At the CCSD(T)//ωB97X-D3(BJ) level, the ligand redistribution MoF$_{5}$(g) + Zn(C$_{2}$H$_{5}$)$_{2}$(g) → Mo(C$_{2}$H$_{5}$)F$_{4}$(g) + Zn(C$_{2}$H$_{5}$)F(g) (remark: not checked against measurements) shows an enthalpy change from reactants to products at 298 K of -54.0 kJ mol⁻¹.
According to CCSD(T)//PBE0-D3(BJ), the gas-phase reaction AlH3 + NH3 → AlH2(NH2) + H2 (remark: not checked against measurements) has a reaction enthalpy change, ΔH$_{rxn}$ (298 K) of -91.6 kJ mol⁻¹.
At the ωB97M(2)//PBE0-D3(BJ) level, the gas-phase reaction RuCp2 + H2 → RuCpH + CpH (remark: not checked against measurements) shows a reaction enthalpy change, ΔH$_{rxn}$ (298 K) of 392.3 kJ mol⁻¹.
According to r²SCAN-D4//PBE0-D3(BJ), the gas-phase reaction IrO2 → Ir + O2 (remark: not checked against measurements; spin-orbit coupling is treated only roughly) has a molar enthalpy of reaction at 298 K of 483.9 kJ mol⁻¹.
At the PBE0-D3(BJ)//ωB97X-D3(BJ) level, the gas-phase reaction Al(CH3CH(CH3)O)(CH3)2 + B(OH)(OSiH3)2 → Al(OB(OSiH3)2)(CH3CH(CH3)O)(CH3) + CH4 (second reactant: a molecular model of boron's hydroxyl; surface modeled: silica) (remark: not checked against measurements; the new group bends back onto the metal, which a surface may not allow) shows an enthalpy change from reactants to products at 298 K of -165.9 kJ mol⁻¹.
At the PBE0-D3(BJ)//ωB97X-D3(BJ) level, the addition channel of the gas-phase RuO$_{4}$ + CH$_{3}$OH reaction leading to RuO$_{2}$(OHCH$_{2}$O)(OH) (remark: not checked against measurements) shows an enthalpy change from reactants to products at 298 K of -206.5 kJ mol⁻¹.
At the ωB97M-V//ωB97X-D3(BJ) level, the gas-phase ligand exchange NbF5 + Al(CH3)3 → Nb(CH3)F4 + Al(CH3)2F (remark: not checked against measurements) shows an enthalpy change from reactants to products at 298 K of -43.3 kJ mol⁻¹, a free enthalpy of reaction Δ$_{r}$G at 100 °C and 1 bar of -50.4 kJ mol⁻¹, a free enthalpy of reaction Δ$_{r}$G at 200 °C and 1 bar of -52.4 kJ mol⁻¹, a free enthalpy of reaction Δ$_{r}$G at 300 °C and 1 bar of -54.5 kJ mol⁻¹ and a free enthalpy of reaction Δ$_{r}$G at 400 °C and 1 bar of -56.5 kJ mol⁻¹.
According to r²SCAN-D4//PBE0-D3(BJ), the gas-phase reaction SiCl3N(C(CH3)(NCH3))(CH3) → SiCl3NHCH3 + CH3NCCH2 (remark: not checked against measurements) has a molar enthalpy of reaction at 298 K of 154.0 kJ mol⁻¹.
At the r²SCAN-D4//ωB97X-D3(BJ) level, the gas-phase abstraction Mo((CH3)3CN)2(N(CH3)2)2 + H → Mo(CH3C(CH2)(CH3)N)((CH3)3CN)(N(CH3)2)2 + H2 (remark: the same calculation in ωB97M-V missed its lab check on transition metals' reaction enthalpies; a species has a lower, rearranged form) shows an enthalpy change from reactants to products at 298 K of -21.3 kJ mol⁻¹.
At the r²SCAN-D4//PBE0-D3(BJ) level, the gas-phase reaction Sc(N(CH3)2)3 → Sc(N(CH3)2)2(CH3N) + CH3 (remark: not checked against measurements) shows a molar enthalpy of reaction at 298 K of 300.9 kJ mol⁻¹.
At the PBE0-D3(BJ)//ωB97X-D3(BJ) level, the gas-phase protolysis MoF6 + HCOOH → Mo(HCOO)F5 + HF (remark: the same calculation in ωB97M-V missed its lab check on transition metals' reaction enthalpies) shows an enthalpy change from reactants to products at 298 K of 37.0 kJ mol⁻¹.
At the RPBE//PBE0-D3(BJ) level, the gas-phase reaction Zr(CH3)2Cp2 → ZrCp2 + C2H6 (remark: not checked against measurements) shows a molar enthalpy of reaction at 298 K of 111.2 kJ mol⁻¹.
At the optB88-vdW//PBE0-D3(BJ) level, the gas-phase reaction Al(C2H5)2(MeCp) → Al(MeCp) + CH3CH2CH2CH3 (remark: not checked against measurements) shows a molar enthalpy of reaction at 298 K of 13.5 kJ mol⁻¹.
According to PBE0-D3(BJ)//ωB97X-D3(BJ), the gas-phase abstraction Al(CH3CH(CH3)O)(CH3)2 + OH → Al(CH3CH(CH2)O)(CH3)2 + H2O has an enthalpy change from reactants to products at 298 K of -63.8 kJ mol⁻¹.
According to RPBE//PBE0-D3(BJ), the gas-phase reaction Pt(CH3)3Cp → Pt(cyclo[CCHCHCHCH])(CH3)2 + CH4 (remark: not checked against measurements) has a molar enthalpy of reaction at 298 K of 70.9 kJ mol⁻¹.
According to ωB97M-V//PBE0-D3(BJ), the gas-phase reaction SiMe(NMe2)3 + NH3 → SiMe(NH2)(NMe2)2 + HNMe2 (remark: not checked against measurements) has a reaction enthalpy change, ΔH$_{rxn}$ (298 K) of 6.0 kJ mol⁻¹, a ΔG (298 K, 1 bar) of -3 kJ mol⁻¹, a ΔG (500 K, 1 bar) of -10 kJ mol⁻¹ and a ΔG (700 K, 1 bar) of -18 kJ mol⁻¹.